At the r2SCAN meta-GGA level, TiV5Ir2 (P-4m2) shows a C11 of 459 GPa, a C12 of 140 GPa, a C13 of 137 GPa, a C33 of 436 GPa, a C44 of 100 GPa and a C66 of 105 GPa. At the r2SCAN+rVV10 level, beta-Ti(H2PO4)(PO4) shows a C11 of 134 GPa, a C12 of 10.9 GPa, a C13 of 12.9 GPa, a C22 of 168 GPa, a C23 of 8.7 GPa and a C33 of 62.5 GPa.